formula  case  theory  remark  ⁷¹Ga C_Q [MHz]  electric field gradient asymmetry parameter
amorphous Ga-Zn mixed oxide with a molar Ga-to-Zn ratio of 5:1  Ga atom (bonded to 4 O; 2.88 Å from the defect) at an O vacancy holding one H (charge +1; as H on metal; the missing O was bonded to 2 Ga and 1 Zn; nearest metals Ga at 2.0 Å, Ga at 2.0 Å, Zn at 2.6 Å, Ga at 3.1 Å and Ga at 3.3 Å)  r²SCAN  such values missed their lab check; a learned potential made the glass  16.6  0.44